DFT results

[PBEsol] BGaNbTa (Cm): electronic DOS in a window of about ±0.4 eV centered on the Fermi energy = 0.343 states/eV per atom, Hill shear modulus = 108.7 GPa, E_VRH = 270.4 GPa, maximum zone-centre phonon frequency ω_max of the modelled cell = 719.8 cm-1, ΔE_mix vs. R3m Ta2GaB and R3m Nb2GaB = -1.559 meV atom⁻¹, VRH Poisson's ratio = 0.244
[HSE06] GeLaPt (Fdd2): electronic DOS in a window of about ±0.4 eV centered on the Fermi energy = 0.494 states/eV per atom
[BEEF-vdW] BaMg2Ge2 (Fmmm): electronic DOS in a window of about ±0.4 eV centered on the Fermi energy = 0.351 states/eV per atom
[rev-vdW-DF2] GeLa4Ru4Si3 (I4mm), at 0.5 GPa: electronic DOS in a window of about ±0.4 eV centered on the Fermi energy = 0.682 states/eV per atom
[PBEsol] MoSi5C6 (P3m1): electronic DOS in a window of about ±0.4 eV centered on the Fermi energy = 0.185 states/eV per atom
[LDA] L10 MnPd, +1% biaxial strain in the (001) plane, other dimensions held: electronic DOS in a window of about ±0.4 eV centered on the Fermi energy = 0.505 states/eV per atom, highest spin moment of any atom = 3.640 Bohr magnetons; vs measured: unstrained MnPd (CuAuI type, P4/mmm): ordered moment 4.4 μB (for Mn, 298 K, neutron diffraction)
[HSEsol] As7Ge4N (R3): electronic DOS in a window of about ±0.4 eV centered on the Fermi energy = 0.258 states/eV per atom
[r²SCAN+SOC] Au4In2La5Y (I4mm), on the lattice of La5YAu4Ag2 (remark: doubtful: the average over energy may be far from the value at the Fermi level itself, and can even change the other way): electronic DOS in a window of about ±0.4 eV centered on the Fermi energy = 0.756 states/eV per atom
[LDA] CdPbSe2 (P4/mmm): electronic DOS in a window of about ±0.4 eV centered on the Fermi energy = 0.212 states/eV per atom
[r2SCAN] Nb6SeTe (Pm-3): electronic DOS in a window of about ±0.4 eV centered on the Fermi energy = 0.530 states/eV per atom, Hill shear modulus = 85.56 GPa, E_VRH = 220.5 GPa, maximum zone-centre phonon frequency ω_max of the modelled cell = 266.3 cm-1, ΔE_mix vs. Pm-3n Nb3Te and Pm-3n Nb3Se = 18.43 meV atom⁻¹, VRH Poisson's ratio = 0.289
[BLYP] AgCaSn (C2): electronic DOS in a window of about ±0.4 eV centered on the Fermi energy = 0.335 states/eV per atom
[r²SCAN+SOC] Cu6TaVZn4 (I4/mmm), at 5 GPa: electronic DOS in a window of about ±0.4 eV centered on the Fermi energy = 0.461 states/eV per atom
[HSE06] CSi5 (P-6m2): electronic DOS in a window of about ±0.4 eV centered on the Fermi energy = 0.062 states/eV per atom
[PBEsol] AlAsB5P5 (Pm): electronic DOS in a window of about ±0.4 eV centered on the Fermi energy = 0.094 states/eV per atom, Hill shear modulus = 96.55 GPa, E_VRH = 234.7 GPa, VRH Poisson's ratio = 0.215, empirical-model Hv = 14.58 GPa, polycrystalline longitudinal sound velocity = 9.024 km/s
[TM] Pd4Ru2Sc3Zr3 (I4/mmm): electronic DOS in a window of about ±0.4 eV centered on the Fermi energy = 0.687 states/eV per atom
[HISS] CoCu3Mg2 (R-3m): electronic DOS in a window of about ±0.4 eV centered on the Fermi energy = 0.406 states/eV per atom, maximum zone-centre phonon frequency ω_max of the modelled cell = 312.6 cm-1
[r²SCAN+SOC] Nb6Pt3CuNi2 (C2/m), at 10 GPa: electronic DOS in a window of about ±0.4 eV centered on the Fermi energy = 0.609 states/eV per atom
[HSE06] As3Hf2Pb (P-4m2): electronic DOS in a window of about ±0.4 eV centered on the Fermi energy = 0.359 states/eV per atom
[LDA] MgHfAs2 (C2/m): electronic DOS in a window of about ±0.4 eV centered on the Fermi energy = 0.198 states/eV per atom
[HSE06+D3(BJ)] Ti4S5Te3 (P3m1), +2.4% uniaxial strain along [11-20]: electronic DOS in a window of about ±0.4 eV centered on the Fermi energy = 0.310 states/eV per atom, E_strain = 3.417 meV atom⁻¹, uniaxial normal stress (compression negative) = 2.545 GPa
[LDA] cobalt digermanide (I4/mcm): electronic DOS in a window of about ±0.4 eV centered on the Fermi energy = 0.434 states/eV per atom
[r2SCAN] Be3Ca (P63/mmc): electronic DOS in a window of about ±0.4 eV centered on the Fermi energy = 0.390 states/eV per atom
[BEEF-vdW] Al4NiZn (I41/amd): electronic DOS in a window of about ±0.4 eV centered on the Fermi energy = 0.316 states/eV per atom
[PBEsol] La3TlZn2 (P-3m1): electronic DOS in a window of about ±0.4 eV centered on the Fermi energy = 0.962 states/eV per atom
[HSE06] HfHgPt (P21/m): electronic DOS in a window of about ±0.4 eV centered on the Fermi energy = 0.350 states/eV per atom
[r2SCAN] AlN2Ti (P4/mmm): electronic DOS in a window of about ±0.4 eV centered on the Fermi energy = 0.267 states/eV per atom, Hill shear modulus = 197.4 GPa, E_VRH = 479.2 GPa, maximum zone-centre phonon frequency ω_max of the modelled cell = 653.5 cm-1, ΔE_mix vs. Fm-3m AlN and Fm-3m TiN = 186.4 meV atom⁻¹, VRH Poisson's ratio = 0.214; vs measured: Ti0.5Al0.5N (alloy): Young's modulus 450 GPa (film, approximate, sputtered coating, residual stress -1.5 GPa)
[HISS] Al2Co2PbSi (Imma), on the lattice of Co2Al2SiGe: electronic DOS in a window of about ±0.4 eV centered on the Fermi energy = 0.332 states/eV per atom
[rVV10] Sn4S6TeSe (Cm): electronic DOS in a window of about ±0.4 eV centered on the Fermi energy = 0.157 states/eV per atom, maximum zone-centre phonon frequency ω_max of the modelled cell = 294.6 cm-1, ΔE_mix vs. C2/m Sn2S3Se and C2/m Sn2S3Te = 0.622 meV atom⁻¹
[r²SCAN+SOC] SeTa2 (P4/nmm): electronic DOS in a window of about ±0.4 eV centered on the Fermi energy = 0.498 states/eV per atom
[vdW-DF-cx] Ni5AuSn6 (R-3), -0.75% biaxial strain in the (0001) plane: electronic DOS in a window of about ±0.4 eV centered on the Fermi energy = 0.484 states/eV per atom
[PBEsol] Ag2O2S (Fdd2): electronic DOS in a window of about ±0.4 eV centered on the Fermi energy = 0.470 states/eV per atom
[HSE06] Ag3Al2InY6 (Immm): electronic DOS in a window of about ±0.4 eV centered on the Fermi energy = 0.491 states/eV per atom